* AuSbSe [Pca21]: r2SCAN+rVV10 hole effective mass along [100] 0.35 mₑ, hole mass parallel to the c-axis 0.47 mₑ, hole mass along the b-axis 2.2 mₑ
* GdRh4Cd [F-43m]: DFT (r2SCAN) ΔH_f -0.4 eV per atom
* TlMn3S6 [P-3m1]: r2SCAN+rVV10 interband imaginary permittivity ε″ at 0.5 eV 20, interband imaginary permittivity ε″ at 0.75 eV 17, interband imaginary permittivity ε″ at 1 eV 15, interband imaginary permittivity ε″ at 1.25 eV 14, interband imaginary permittivity ε″ at 1.5 eV 13, interband imaginary permittivity ε″ at 2 eV 14
* CaLa2Te4 [Cmcm]: r2SCAN+rVV10 first-neighbor distance r(Ca–Te) 3.14 angstrom, first-neighbor distance r(La–Te) 3.15 angstrom